Calculated properties

formula  space group  system  theory  remark  highest-frequency Γ mode without LO–TO splitting [cm-1]
α-Ti  P63/mmc  -1.6% biaxial strain in the (0001) plane  r²SCAN  without LO-TO splitting  181
rocksalt yttrium phosphide  -  -  PBE  without LO-TO splitting  239